Computed values

O₂ interstitial in amorphous Ga-Zn oxide with a cation ratio of Ga:Zn = 5:1, charge -2, as a peroxide ion, with O bonded to Ga at 1.93 Å, Ga at 2.02 Å, and O bonded to Ga at 1.97 Å, Ga at 2.09 Å / r²SCAN (remark: a learned potential made the glass) / internuclear separation of the bonded O–O pair: 1.437 Å / highest harmonic wavenumber of the defect with the host atoms frozen: 984 1/cm / average Bader charge of those O atoms: -0.71 e